Computed values

Within DD-PBE0 on HSE06 geometries, the Ga–Zn complex (Ga_Al–Zn_Al) in α-aluminum(III) oxide [R-3c, No. 167] (charge +1, spin 1, about C1 symmetry, nucleus: Al with 6 O at 1.83 to 1.99 Å, 1.89 Å from the atom with the most spin) (remark: HSE06, which gave the structure, may spread the hole too far) is found to have a ²⁷Al C_Q of -2.78 MHz and a Voronoi spin population of the atom of -0.008 electrons. The Sc–Si complex (Sc_Al–Si_Al) in wurtzite aluminium nitride (charge 0, spin 1/2, about C1 symmetry, nucleus: Al with 4 N at 1.87 to 1.94 Å, 2.97 Å from the atom with the most spin) was studied in PBEsol on HSE06 geometries, where its ²⁷Al C_Q equals -3.31 MHz and its Voronoi spin population of the atom equals 0.084 electrons.